compound  system  functional  remark  nuclear quadrupole coupling constant C_Q of ¹⁷O [MHz]  EFG tensor asymmetry
amorphous InGaZnO4  O atom (bonded to 2 In, 1 Ga and 1 Zn; 3.16 Å from the defect) at an O vacancy (charge +2; the missing O was bonded to 2 In, 1 Ga and 1 Zn; nearest metals Ga at 2.1 Å, In at 2.4 Å, Zn at 2.6 Å, In at 2.8 Å and Zn at 3.2 Å)  DFT (r2SCAN)  such values missed their lab check; a learned potential made the glass; includes a lasting rearrangement of the glass  2.31  0.86